crystal  space group  functional  K_0 [GPa]
In2SeS2  P-3m1  r2SCAN  25
RbErS2  R-3m  r2SCAN  48
Fe₄CoGa₄  #139  r2SCAN  140
Pb₃CdRu₄O₁₄  #166  r²SCAN+U  170
RbHfAsS  #59  r2SCAN  33
NaMg23ON7F24  P4mm  r²SCAN+rVV10  118
NaNi₂ScO₆  #12  r²SCAN+U+rVV10  69
NaLaBiScO₆  #7  r2SCAN  135